Simulation summary

With DFT (PBEsol), we obtain for tetragonal Hf<sub>2</sub>Ge (space group I4/mcm, #140) a lattice constant a of 6.544 Å, a lattice parameter c of 5.249 Å, a density of 12.70 g cm⁻³, an average distance from each atom to its closest neighbor of 2.742 Å and an average distance between Ge and its 10 nearest neighbours of 2.766 Å. Experiment gives it a = 6.574, c = 5.361 Å (CuAl2 type). With rev-vdW-DF2, we obtain for orthorhombic ordered GeTe<sub>0.5</sub>Se<sub>0.5</sub> (space group Pmc2<sub>1</sub>, #26) a lattice constant a of 4.078 Å, a unit-cell parameter b of 4.401 Å, a lattice parameter c of 11.60 Å, a density of 5.612 g cm⁻³, an average distance from each atom to its closest neighbor of 2.636 Å and an average layer spacing d<sub>avg</sub> of 5.801 Å.